First-principles data

GaAsSSe$_3$ (space group P1, triclinic) (on the lattice of GaPSSe3) was studied in DFT-LDA, where its calculated band gap equals 0.26 eV.